DFT results

Q: What does r²SCAN ΔSCF on r²SCAN+rVV10 geometries give for a Cl atom (bonded to Si) of intact adsorbed SiCl4 on bare Rh(111) (coverage 1.01 per nm²) (remark: its lab check passed, but had no case like this; at best metastable, as a reacted form is lower; a charge-transfer final state, so the main line may lie higher)?
A: The Cl 2p3/2 core-electron binding energy (CEBE) from E_F on a scale anchored to one measured line is 200.76 eV.